DFT results

DFT (PBEsol) gives CaCrMnP2 in I-4m2, No. 119 a transverse speed of sound in a polycrystal of 4.087 km/s and an elastic Debye temperature of 548.2 K.
DFT (PBEsol) predicts that ordered Sr0.75Ca1.25NF in Cm, No. 8 has a transverse speed of sound in a polycrystal of 3.106 km/s and an elastic Debye temperature of 403.1 K.